With DFT-r2SCAN, we obtain for orthorhombic La2SiB7 (Pmc2_1, no. 26) a net magnetization of 0.00 Bohr magnetons per atom.
Calculations on cubic Lu3BBi (Pm-3m, no. 221) with DFT-r2SCAN yield a net magnetization of 0.00 Bohr magnetons per atom.
Calculations on rhombohedral RbLuO2 (R-3m, no. 166) with DFT-PBE yield a net magnetization of 0.00 Bohr magnetons per atom.
Calculations on monoclinic KNiO2 (C2/c, no. 15) with r2SCAN+U yield a net magnetization of 0.00 Bohr magnetons per atom.
With DFT-r2SCAN, we obtain for cubic MnZr3N4 (Pm-3m, no. 221) a net magnetization of 0.00 Bohr magnetons per atom.
Calculations on orthorhombic SrBiO2Br (Cmcm, no. 63) with vdW-DF3-opt2 yield a net magnetization of 0.00 Bohr magnetons per atom.
Calculations on monoclinic NaMnF5 (C2/m, no. 12) with DFT-r2SCAN yield a net magnetization of 0.00 Bohr magnetons per atom.
With r2SCAN+U, we obtain for Ba3V2O8 (R-3m) a net magnetization of 0.00 Bohr magnetons per atom.
Calculations on rhombohedral Fe3Os2 (R-3m, no. 166) with DFT-r2SCAN yield a net magnetization of 0.52 Bohr magnetons per atom.
With DFT-r2SCAN, we obtain for triclinic K7Gd4Cu4Mo8O40 (P1, no. 1) (remark: the magnetic order is undecided) a net magnetization of 0.02 Bohr magnetons per atom.
Calculations on Mn2Cu (I4/mmm) with DFT-r2SCAN yield a net magnetization of 0.00 Bohr magnetons per atom.
Calculations on triclinic RbAs3O4Cl2 (P1, no. 1) with r2SCANh yield a net magnetization of 0.00 Bohr magnetons per atom.
Calculations on tetragonal GdAu6Si2 (P4/mmm, no. 123) with DFT-PBE yield a net magnetization of 0.00 Bohr magnetons per atom.
Calculations on CaCu5-type YCo5 with DFT-r2SCAN yield a net magnetization of 1.32 Bohr magnetons per atom. Measurements on it find a saturation moment per atom of 1.38 μB (average per Co atom).
Calculations on Au2MnSn (Fm-3m) with DFT-PBE yield a net magnetization of 1.04 Bohr magnetons per atom.
With DFT-r2SCAN, we obtain for orthorhombic Rb3NiO3 (Imm2, no. 44) a net magnetization of 0.00 Bohr magnetons per atom.
Calculations on Rb2S (P-62m) with r2SCAN+rVV10 yield a net magnetization of 0.00 Bohr magnetons per atom.
Calculations on orthorhombic AgCuF3 (Pnma, no. 62) with DFT-PBE yield a net magnetization of 0.00 Bohr magnetons per atom.
With r2SCAN+rVV10, we obtain for Tl2CN2 (C2/m) a net magnetization of 0.00 Bohr magnetons per atom.
Calculations on orthorhombic Rb4LiAlO4 (I222, no. 23) with DFT-r2SCAN yield a net magnetization of 0.00 Bohr magnetons per atom.
Calculations on hexagonal Lu2ScIr2Ga3 (P-6m2, no. 187) with DFT-PBE yield a net magnetization of 0.00 Bohr magnetons per atom.
Calculations on LiFePd2 (P4/mmm) with DFT-r2SCAN yield a net magnetization of 0.00 Bohr magnetons per atom.
Calculations on trigonal BaPb2F6 (P321, no. 150) with PBE0 yield a net magnetization of 0.00 Bohr magnetons per atom.
With DFT-r2SCAN, we obtain for tetragonal YbScAs (I4/mmm, no. 139) a net magnetization of 0.23 Bohr magnetons per atom.